Within N12, neutral antisite Pd on the S sublattice in PdPt₃S₄ (space group P4₂/m) (32-atom cell, μi = μi(pure element)) is found to have a defect formation energy of 2.7 eV.
W substituting for Cr in V3Cr2 (space group I4/mmm) (1 in 10) was studied in GGA-PBEsol, where its mean density of states in a window of roughly ±0.4 eV centred on EF equals 1.158 states/eV per atom.